compound, symmetry, system, theory, remark, result
single Co adatom on bare rutile TiO2(110), -, -, PBEsol, "the same calculation in r2SCAN+rVV10 missed its lab check on metal adatoms; the adatom is metastable, as it's lower once it enters or rearranges the surface; depends on the slab's thickness", energy change on adsorbing an isolated atom on the surface (negative if bound) -3.326 eV
H diffusion along the coincidence interface of Rh(111) with bcc Ta(110), -, "heterointerface cell of 6:5 surface cells at 19.5°, Ta lattice strained to fit by -0.4% and -2.4%", PBEsol, "the same calculation in r2SCAN missed its lab check; an idealized interface; metastable, as the host can rebuild around the defect; the defect probably lies lower away from the interface", "segregation energy, E_seg, with respect to the most stable bulk site in Rh (negative for attraction) -0.12 eV"
a-SiO2 surface model carrying 1.4 free OH per square nanometre, -, "one impact of a neutral 5 eV F atom, perpendicular impact on a slab at 0 K, lateral offsets of 0.34 Å from O lying 0.6 Å below the uppermost host atom and 1.46 Å from Si lying 1.2 Å below it, depth negative above that atom", r²SCAN molecular dynamics, "one trajectory, not a mean; a learned potential made the glass", shortest projectile–atom distance in the 87.7 fs snapshot 1.94 Å; shortest projectile–atom distance in the 120.3 fs snapshot 1.83 Å; shortest projectile–atom distance in the 160.6 fs snapshot 1.69 Å; shortest projectile–atom distance in the 199.6 fs snapshot 1.69 Å
a Si vacancy near the interface of nitrided SiO2 on Si0.75Ge0.25(110) strained to Si, -, "8.5 Å into the Si0.75Ge0.25 from interface 1, at a site bonded to 3 Ge + 1 Si", HSE06, one site in one model; this method missed its lab check, "isotropic Si-29 hyperfine coupling constant of the atom with the largest spin density, charge state -1 -438.5 MHz"
Rh(CH2CHCHCH2)* + O* -> Rh* + CH2CHCH(CH2)O* on rhodium(100), -, -, r²SCAN+rVV10//rev-vdW-DF2, this method puts whole depositions too far uphill, ΔrE for separately adsorbed species 0.70 eV
4H-silicon carbide, -, "Sc–C complex (Sc_Si–C_i), 4H polytype, charge -2, spin 1/2, on the quasi-cubic site of Si, about Cs symmetry, nucleus: Si with 5 C at 1.86 to 1.94 Å, 1.86 Å from the atom with the most spin", r²SCAN on HSE06 geometries, the isotropic part lacks core polarization, A_iso(²⁹Si) 35.0 MHz; axial spin-dipolar term b of the ²⁹Si A-tensor (A∥ = a_iso + 2b) -1.48 MHz
clean w-ZnO(10-10), -, "reaction MeOH → OMe* + H* (dissociative adsorption), 1.34 nm² simulation cell", r²SCAN+rVV10, this method missed its lab check on barriers, "forward reaction barrier from the adsorbed state 0.64 eV; ETS relative to separated reactants -0.79 eV; reverse barrier height Eb,rev 0.24 eV"
"amorphous mixed oxide of indium, gallium and zinc in the atomic proportions 2:3:1", -, "Ga atom (bonded to 4 O; 2.79 Å from the defect) at interstitial H (charge -1; as a hydroxyl; nearest metals Ga at 2.4 Å, Ga at 2.8 Å, Zn at 2.8 Å, In at 2.9 Å and In at 3.1 Å)", LAK on r²SCAN geometries, "such values missed their lab check; a learned potential made the glass; it may ionize in a larger cell; metals trap two of the electrons, and in HSE06 such forms are almost never as stable as charge +1; includes a lasting rearrangement of the glass; the sign means little, as η is near 1", ⁷¹Ga quadrupolar coupling constant C_Q 16.6 MHz
Si₂=N• dangling bond with added H near the polar-face Si3N4/GaN interface, -, "amorphous Si3N4 on GaN(000-1) (N face), interface no. 2, 4.6 Å from the interface into the Si3N4", r2SCAN, one site in one model; a lower structure may be missing; not checked against measurements, "hydrogen binding energy relative to the interstitial 1.8 Å inside amorphous Si3N4, with the Fermi level at the middle of the GaN band gap (positive if bound) 0.24 eV; H binding energy (positive if bound) relative to interstitial H 1.8 Å into amorphous Si3N4, Fermi level at the CBM of GaN 0.24 eV"
"NH2/NH-terminated β-Si3N4(0001) (6.0 NH2/nm², 6.0 NH/nm²)", -, "etch step (*N)2SnF2 + HF(g) + H2O(g) → (*N)SnF3···*NH + H2O(g) (HF adding across the Sn-N back bond, with H2O as the proton's relay; once the site has reacted with 1 HF; Sn in place of the reacting Si atom; the site also has a dative bond to *NH2), lateral cell size: 1.50 nm²", rev-vdW-DF2//r²SCAN+rVV10, not checked against measurements; a proton is already shared or passed in the adsorbed state, energy change on co-adsorbing the two unreacted molecules (negative means bound) -1.42 eV
"tetragonal HfO2:Mg,Mo (P42/nmc, 3.12% Mg and 3.12% Mo relative to all cations)", -, "cell and ions relaxed to zero stress, single Hf30MgMoO64 SQS cell", HSE06 on r²SCAN+rVV10 geometries, not checked against measurements, "highest occupied electronic level measured from that of the polar Pca2_1 structure, with energies lined up at the anions -0.16 eV; conduction-band-minimum shift from the polar Pca21 phase's value, anion-aligned 0.41 eV"
hafnium diboride, P6/mmm, "F bound to the Hf vacancy, F coordinated by 6 B and 2 Hf", r2SCAN, not checked against measurements, interstitial F–vacancy binding energy without zero-point correction (positive = attractive) 3.02 eV; interstitial F–vacancy binding energy including zero-point energy (positive = attractive) 3.06 eV
"amorphous mixed oxide of indium, gallium and zinc in the atomic proportions 2:1:1", -, "O atom (neighbours Zn at 1.96 Å (which has 4 O), In at 2.12 Å (6 O), In at 2.22 Å (6 O), In at 2.32 Å (5 O); 2.15 Å from the defect) at an O vacancy (charge 0; the missing O was bonded to 3 In and 1 Zn; nearest metals In at 1.8 Å, Zn at 2.1 Å, In at 2.3 Å, In at 2.3 Å and Ga at 3.3 Å)", r2SCAN, such values missed their lab check; a learned potential made the glass, ¹⁷O quadrupole coupling constant (C_Q) -2.69 MHz; asymmetry parameter η of the electric field gradient tensor 0.75
germanium-I, -, "Hg at a substitutional site, at the measured lattice, charge 0, spin 1, about C3v symmetry, nucleus: Ge with 4 Ge at 2.42 to 2.45 Å, 4.1 Å from the atom with the most spin, mean of 3 alike", PBEsol on HSE06 geometries, the ground state is unsure; probably depends on the cell's size; sensitive to the k-mesh; the isotropic part lacks core polarization, isotropic component of the germanium-73 hyperfine tensor 0.47 MHz; uniaxial part (A∥ − A_iso)/2 of the Ge-73 hyperfine tensor -0.22 MHz
"SiI2CH3_ad → SiICH3_ad + I_ad on TiSi2(021) (C49 phase, Si termination, axes b > c > a)", -, -, optB88-vdW//rev-vdW-DF2, the same calculation in rev-vdW-DF2 missed its lab check; the surface itself rearranges, activation barrier relative to the adsorbed reactant 0.26 eV
β-Ga2O3, C2/m, "Cl on O's site next to Fe on Ga's site, charge +1, spin 5/2, on the O site with 3 Ga at a mean 1.91 Å and the Ga site with 6 O at a mean 2.00 Å, about C1 symmetry, nucleus: O with 2 Ga at 1.84 to 1.95 Å and 1 Fe at 1.95 Å, 1.95 Å from the atom with the most spin", HSE06, -, p contribution to the site's PAW-sphere spin magnetisation 0.118 electrons